Compound & Theory & Remark & W_sep [J m⁻²] \\
\hline
Ru(0001) on top of BaBr2(001) & r²SCAN+rVV10 & this method failed a lab check: work of separation & 0.739 \\
Au(111) on top of orthorhombic BiVO4(001) & r²SCAN+rVV10 & this method failed a lab check: work of separation & 0.585 \\